Calculated properties

compound; case; functional; remark; result
the gas-phase reaction Al(CH3CH(CH2)CH3)2(CH2CHCH2) → Al(CH3CH(CH2)CH3)(CH2CHCH2)(CH3CHCH2) + CH3; -; a collision-limit estimate on ωB97M(2)//PBE0-D3(BJ) with Lindemann falloff; not checked against measurements; log₁₀ k_ub (s⁻¹), upper bound at T = 300 °C and p(N₂) = 100 Pa -10.5
ionizing collision of an electron with a free IrClBr molecule producing IrBr + Cl⁺ + 2e; -; r2SCAN-D4//ωB97X-D3(BJ); not checked against measurements; thermodynamic threshold energy at 0 K 17.19 eV
H_i in amorphous InGaZnO₄ with a low mass density of 5.24 g/cm³; q = -1, hydroxyl site: O coordinated by Zn (2.03 Å), Zn (2.12 Å), In (2.37 Å), next O 2.5 Å away from H; r²SCAN; "a learned potential made the glass; this method's wavenumbers just missed their lab check"; "harmonic O–H bond-stretching wavenumber 3718 cm^-1; d(O–H) 0.968 Å; Bader charge of H 0.57 e"
Mo adatom on Ag(111); -; transition-state theory on RPBE with r2SCAN+rVV10's prefactor; "the same calculation in r2SCAN+rVV10 missed its lab check on barriers; only a scale, as the barrier is under 3 kT"; "site-to-site jump frequency per path along the easiest direction at 25 °C 4e+11 s⁻¹; site-to-site jump frequency per path along the easiest direction at 100 °C 5e+11 s⁻¹; site-to-site jump frequency per path along the easiest direction at 250 °C 6.3e+11 s⁻¹; site-to-site jump frequency per path along the easiest direction at 400 °C 7.2e+11 s⁻¹"
α-cristobalite SiO₂(101) surface with a single-silanol density of 4.9 nm⁻²; reaction O-H* + Hf(NEtMe)4 → O-Hf(NEtMe)3* + HNEtMe (first ligand exchange), slab model with a 1.63 nm² lateral cell; r2SCAN+rVV10; "this method missed its lab check on barriers; a barrierless path may exist; a lower path may exist; other bonds change too"; "reverse activation barrier measured from the adsorbed final state 1.72 eV; overall activation energy, largest rise from any state to a later one, with desorption included 0.29 eV"
PH₃ adsorbed on the hydroxylated monoclinic ZrO₂ (1̄11) surface (4.5 bridging OH/nm²); molecularly adsorbed at 0.75 per nm²; ωB97M-V//r2SCAN+rVV10; not checked against measurements; E_ads (negative for stable adsorption) -0.62 eV
AlN; Al self-interstitial (Alᵢ), charge +2, spin 1/2, about C3v symmetry, nucleus: Al with 4 N at 1.83 to 2.21 Å and 1 Al at 2.41 Å, 2.41 Å from the atom with the most spin, mean of 3 alike; HSE; this charge is never the stable one; "²⁷Al C_Q 18.3 MHz; quadrupolar asymmetry parameter η_Q 0.48; net spin within the atom's Voronoi cell 0.044 electrons; N_s↑ − N_s↓ in the atom's PAW sphere -0.002 electrons; p-projected spin magnetization within the atom's PAW sphere 0.005 electrons; d-projected spin magnetization within the atom's PAW sphere 0.012 electrons"
PH_ads → H_ads + P_ads on CoSi(100), Co/Si-terminated; -; harmonic transition-state theory on rev-vdW-DF2; this method missed its lab check on barriers; "log10 of the forward rate coefficient in s⁻¹ at 200 °C 13.0; log10 of the forward rate coefficient in s⁻¹ at 300 °C 13.1; log10 of the forward rate coefficient in s⁻¹ at 400 °C 13.1; lg(k_rev/s⁻¹) at 300 °C, site-normalised, unit coverages 12.5"